Formula & Symmetry & Theory & Remark & Result & experiment \\
\hline
CaPbMo2O8 & P-3m1 & r²SCAN shifted to the HSE06 gap & - & long-wavelength refractive index 1.93; high-frequency relative permittivity 3.74; refractive index at 589 nm 1.98; birefringence in the long-wavelength limit 0.009; birefringence Δn at 589 nm 0.000; Abbe value 26 & - \\
PuCaLi₂S₄ & I-4m2, No. 119 & DFT (r2SCAN) & - & formation enthalpy -1.84 eV/atom & - \\
CHN5O3 & Cc & hybrid DFT (HSE06) & - & computed lowest direct bandgap 4.68 eV; computed E_g^SOC 4.64 eV & - \\
SnAl₅Ba₅ & P-6m2, No. 187 & DFT (r2SCAN) & metallic, and in good metals electrons carry most of the heat & κ_e (Wiedemann–Franz, 300 K) 8.9 W/m-K; bulk-to-shear modulus ratio 1.59; longitudinal wave velocity 3.66 km/s; transverse acoustic velocity 2.14 km/s; mean acoustic wave velocity 2.37 km/s; θ_D 221 K; minimal lattice thermal conductivity (k_min) 0.43 W/m-K & - \\
Ni₉CaSr₂ & R-3m, No. 166 & DFT (r2SCAN) & - & Sr 4d PDOS at E_F (states/eV/Sr atom) 0.23; Ca 3d PDOS at E_F (states/eV/Ca atom) 0.12; Ni 3d PDOS at E_F (states/eV/Ni atom) 0.74 & - \\
Eu₆AsO₁₂ & R-3, No. 148 & DFT (r2SCAN) & - & bulk resistivity times mean free path along the axis where the product is largest 89.7 ×10⁻¹⁶ Ω m²; spin polarization P of the electric current 100 % & - \\
Ni₃LiGe & Cmcm, No. 63 & DFT (r2SCAN) & - & Ni 3d PDOS at E_F (states/eV/Ni atom) 0.58; Ge 4s PDOS at E_F (states/eV/Ge atom) 0.039; Ge 4p PDOS at E_F (states/eV/Ge atom) 0.28 & - \\
Bi₂MnCa & P4/nmm, No. 129 & r²SCAN+rVV10 & - & reflectance at a wavelength of 450 nm 44 %; reflectance at a wavelength of 550 nm 38 %; reflectance at a wavelength of 633 nm 38 %; reflectance at a wavelength of 650 nm 41 % & - \\
SnKCsSeS₂ & C2/m, No. 12 & r²SCAN+rVV10 & - & formation enthalpy -1.12 eV/atom & - \\
Sr2MgAg4Al3 & P-4m2 & DFT (r2SCAN) & - & abs. cross section per particle volume (small sphere in water, 400–700 nm) 33 μm²/μm³; abs. cross section per particle volume (small sphere in water, 700–1350 nm) 4.0 μm²/μm³ & - \\
Nb2Mo3 & P4/mmm & DFT (r2SCAN) & - & reflectance at a wavelength of 450 nm 57 %; reflectance at a wavelength of 550 nm 57 %; reflectance at a wavelength of 633 nm 60 %; reflectance at a wavelength of 650 nm 61 % & - \\
CsAgB₂F₈ & R-3, No. 148 & DFT (r2SCAN) & - & n-type DOS effective mass 0.85 m_e; effective density of states in the conduction band at 300 K 2e+19 cm⁻³; energy separation to the next conduction band 2.65 eV; effective hole mass for density of states calculations 46 m_e; effective density of states in the valence band at 300 K 7.7e+21 cm⁻³; ΔE(VB1–VB2) 0.00 eV & - \\
MgFrBr₃ & P6₃/mmc, No. 194 & r²SCAN+rVV10 & - & hole effective mass in the ab plane 1.6 m_e; hole effective mass along [001] 2.1 m_e & - \\
Ir₂Y₇Te₂ & Imm2, No. 44 & DFT (r2SCAN) & - & Fermi-level DOS including spin-orbit effects 0.60 per eV per atom & - \\
α-palladium(II) chloride & - & r²SCAN+rVV10 & - & modulus of rigidity 10.5 GPa; Young's modulus of elasticity 27.4 GPa; Poisson's ratio 0.30; density 4.37 g/cm^3; bulk modulus −V(∂P/∂V) 17.4 GPa; A^U 7.0 & density = 4 g/cm³ (orthorhombic, 291 K) \\
AgLiTeCl₆ & P-31c, No. 163 & r²SCAN+rVV10 & - & ΔE(VB1–VB2) 0.17 eV & - \\